Computed values

At the RPBE level, Ag self-diffusion in bulk fcc Ag (remark: the same calculation in r2SCAN missed its lab check) shows a migration barrier of the Ag vacancy of 0.52 eV and a migration barrier of the Ag self-interstitial of 0.07 eV.